First-principles data

tetragonal LaOCl (No. 129); optB86b-vdW; calculated least direct gap: 3.98 eV